crystal & case & method & remark & lowest phonon resonance frequency (sharp or broad resonance) in the scattering phase shifts [THz] \\
\hline
4H-SiC & beryllium at the carbon position, 4H polytype, quasi-cubic (k) C site, charge +4, Be relaxed off the site, like an interstitial beside a vacancy & PBEsol (partly with r²SCAN force constants) + T-matrix & not checked against measurements; the defect's scattering is probably a little low; a charged defect's resonance can depend on the cell's size; from a small supercell, whose images affect the defect strongly & 4.4 \\